Crystal & Space group & Functional & Result \\
\hline
orthorhombic NbWC$_2$ & Amm2 & r²SCAN & phonon-limited resistivity at 300 K 38.3 μΩ cm \\
trigonal V$_2$Nb$_2$TiN$_5$ & P3m1 & GGA-PBEsol & elastic constant C33 840.2 GPa; elastic constant C44 207.8 GPa; Poisson's ratio (Hill average) 0.227; longitudinal speed of sound in a polycrystal 9.357 km/s; transverse speed of sound in a polycrystal 5.564 km/s; elastic Debye temperature 864.9 K \\